At the DFT (r2SCAN) level, a Zn atom (neighbours O at 1.92, 1.97, 1.98 and 2.06 Å; nearest metal Zn at 2.86 Å) in In-Ga-Zn oxide (amorphous, 1:1:2 metal atomic ratio) (sample 3, generated by quenching, no defect introduced) (remark: not checked against measurements; a learned potential made the glass) shows an initial-state Zn 1s core-level shift (CLS) from the mean Zn binding energy in the defect-free film of -0.20 eV.
At the r2SCAN+rVV10 on rev-vdW-DF2 geometries level, an ordered monolayer of the carboxylic acid C11H5F17O2 (R-COOH → RCOO* + H*, R = 1H,1H,2H,2H-perfluorodecyl, H* on a surface anion) on bare monoclinic WO3(001) (1.84 molecules per nm², 1 per cell) (remark: this kind of calculation missed its lab check; such changes were mostly too negative; protons moved, so the layer isn't quite the equation's product) shows a change in work function after coating, taken as the vacuum-level step with band bending neglected of -1.03 eV.
According to DFT (PBEsol), Zn-Nb co-doped wurtzite GaN with 4.17% Zn and 2.08% Nb on the cation sites (cell and ions relaxed to zero stress, one Ga₄₅Zn₂NbN₄₈ SQS cell, single ferroelectric domain) (remark: the same calculation in r2SCAN+rVV10 missed its lab check) has a piezoelectric strain coefficient d33 of 3.0 pm/V, a piezoelectric strain coefficient d31 of -1.5 pm/V, a piezoelectric strain coefficient d15 of -3.2 pm/V and a film piezoelectric modulus d33,f under substrate clamping, along c of 2.16 pm/V.
According to RPBE//r2SCAN+rVV10, the etch step (*Si)2(*SiH)SiH + NH3(g) → (*Si)(*SiH)SiH(NH2) + *SiH (NH3 breaking the Si-Si back bond) on Si(100)-(2×1):H with one H on each dimer atom (periodic surface cell, 1.18 nm² in area) (remark: r2SCAN+rVV10 missed its lab check on barriers; a higher saddle may lie on the way) has a ΔE‡ relative to the adsorbed state of 1.49 eV, a TS energy relative to separated reactants of 1.65 eV, an activation barrier in the reverse direction of 0.88 eV and a maximum energy climb along the reaction path, from any state to a later one of 1.65 eV.
At the ωB97X-D3(BJ) level, the gas-phase oxidative addition IrCp(CO) + NH3 → IrH(NH2)Cp(CO) shows a S(TS) − S(separated reactants) at 298 K and 1 bar on the singlet spin surface of -162.9 J/(mol K) and a ZPVE term in the enthalpy barrier for the singlet channel with respect to infinitely separated reactants of -1.6 kJ mol⁻¹.
At the ωB97M-V//r2SCAN+rVV10 level, the reaction S-H* + Hf(NMe2)4 → S-Hf(NMe2)3* + HNMe2 (first ligand exchange) on zinc-blende ZnS(110), with one H2S for each top Zn, a third of them split into SH and H (1.22 nm² cell) (remark: not checked against measurements; the reference surface relaxed to a lower form) shows a pre-reaction adsorption energy, negative when bound of -0.90 eV, an E(separated products) − E(separated reactants) of -1.48 eV, an E_rxn at the most stable site found (separated products vs. separated reactants) of -1.56 eV, an E(adsorbed products) − E(separated reactants), before desorption of -2.26 eV and a desorption energy of the gas-phase product of 0.78 eV.
According to ωB97M-V//ωB97X-D3(BJ), the ReCl₃⁻ + Cl dissociation channel of isolated ReCl₄⁻ (remark: not checked against measurements; a ground state's spin is unsure) has a 0 K dissociation energy of 4.35 eV.
According to HSE06 ΔSCF on r2SCAN+rVV10 geometries, a surface O atom (bonded to H and Si, and to Hf of the adsorbate; donating an H bond to O; 0.4 Å below the adsorbate-free surface's top heavy atom; one of 2 alike) beside intact adsorbed HfI4 on amorphous SiO₂ bearing 4.1 OH groups per square nanometer (adsorbed at an areal density of 0.69/nm²) (remark: its lab check passed, but had no case like this; one small patch, and a learned potential made the glass; the surface is metastable, as it has a lower form) has an E_B(O 1s) (adsorbate-free surface E_vac = 0, calibrated to one experimental line) of 538.58 eV and an O 1s chemical shift referenced to the substrate's own O 1s line of 0.41 eV.
At the PBE0-D3(BJ) on r2SCAN+rVV10 geometries level, the reaction Si-C + H2O → Si-OH + H-C of one molecule with one Si-C bond in OSG (SiCOH) with a Si-CH₂-Si to Si-O-Si ratio of 1:3 (Si₃₂C₁₆O₄₈H₃₂ cell) (scissile bond of 1.87 Å chosen to give a low-energy product, attacked Si center bearing 2 O and 2 C, departing C bearing 2 H and 2 Si, angled 107°, 111° and 116° from that bond) (remark: not checked against measurements; the glass is a bond-switching model) shows a pre-reactive complex energy relative to the separated reactants (free molecule and empty glass) of -0.48 eV.
At the r2SCAN+rVV10 level, antipolar orthorhombic (Pbca) Hf0.5Zr0.5O2 with Al on 6.25% of the cation sites and compensating vacancies on 1.56% of the O sites (clamped to the polar phase's (001) plane at +2% biaxial strain, in its own lowest orientation, one quasi-random Hf15Zr15Al2O63 cell) shows an average QTAIM atomic charge of Al of 2.59 e, an average QTAIM atomic charge of Hf of 2.73 e, an average QTAIM atomic charge of Zr of 2.68 e and an average QTAIM atomic charge of O of -1.37 e.
At the r2SCAN+rVV10 level, a Cl atom (bonded to Ti; one of 4 alike) of intact adsorbed TiCl4 on TiN(111), with a full layer of O in the places of the next N, and H on one O in three (coverage 1.08 per nm²) (remark: an idealized termination) shows an interatomic distance between bonded Cl and Ti atoms of 2.24 Å and a vertical offset Δz from the highest non-H atom of the pre-adsorption surface of 2.7 Å.
According to RPBE, the Si adatom on Si/Zr-terminated CuAl2-type Zr2Si(211) (ideal cut, lowest-energy termination) (remark: the same calculation in r2SCAN missed its lab check on pure metals' adatoms; this ideal face wouldn't be stable in equilibrium; the path runs obliquely to this direction) has an energy barrier to migration parallel to [-111] of 1.57 eV and a migration barrier perpendicular to [-111] of 1.57 eV.
According to HSE06 on r2SCAN geometries, an O atom (bonded to 3 In and 1 Zn; 3.22 Å from the defect) at an O vacancy (charge 0; the missing O was bonded to 2 In and 1 Ga; nearest metals In at 1.5 Å, In at 1.6 Å, Ga at 2.9 Å, Ga at 3.1 Å and In at 3.4 Å) in In-Ga-Zn oxide (amorphous, 3:1:2 metal atomic ratio) (remark: such values missed their lab check; a learned potential made the glass; it may ionize in a larger cell; includes a lasting rearrangement of the glass) has a ¹⁷O C_Q of -2.07 MHz.
According to hybrid DFT (HSE06), a lanthanum-on-zirconium substitution in monoclinic ZrO₂ (charge 0, spin 1/2, about C1 symmetry, nucleus: O with 1 O at 2.10 Å and 4 Zr at 2.21 to 2.47 Å, 2.1 Å from the atom with the most spin) (remark: a lower, rearranged state exists) has a Fermi contact hyperfine coupling a_iso of ¹⁷O of -73.3 MHz, an A_dip(¹⁷O) (A∥ = A_iso + 2A_dip) of -73.8 MHz, a ¹⁷O quadrupole coupling constant of -7.25 MHz, an asymmetry parameter η of 0.04, a Voronoi spin population of the atom of 0.457 electrons and an integrated s spin density inside the atomic PAW sphere of 0.012 electrons.
At the DLPNO-CCSD(T)/CBS//B3LYP-D4 plus ωB97M-V/SMD solvation level, the oxidation of the Ge–Si bond in the SiGe cluster model GeH₂(OH)-SiH₃ by HO₂⁻ in water (stepwise oxidation mechanism, 3 additional explicit waters, etchant concentration 1 mol/L) (remark: this method missed its lab check) shows a ΔG(separated reactants → reactant complex) at 25 °C of 12.8 kJ mol⁻¹, a Gibbs free energy difference ΔG at 25 °C of transition state 1 (Si-O formation accompanied by H transfer) with respect to the sum of the isolated reactants of 36.3 kJ mol⁻¹, a Gibbs free energy of the intermediate (bond intact) relative to the separated reactants at 25 °C of 12.1 kJ mol⁻¹, a Gibbs energy of the second transition state relative to the separated reactants (Ge-O forms, Ge-Si breaks and O-O breaks, 25 °C) of 25.8 kJ/mol and a Gibbs free energy change from the separated reactants to the product complex at 25 °C of -459.7 kJ mol⁻¹.
According to PBEsol on r2SCAN+rVV10 geometries, a Pca2_1 ZrO₂ (100) slab in vacuum (6 cation layers) (polar axis c, 1×2 cell, bare, doped with 1 Ti for Zr per 51 Å² cell, dopants in the middle layers) (remark: not checked against measurements; includes the doped film's leaving its phase) has a solution energy with chemical potentials set by rutile TiO₂ and m-ZrO₂ of -0.417 eV per Ti and a magnitude of the doping-induced change in the vacuum-level step of 0.05 eV.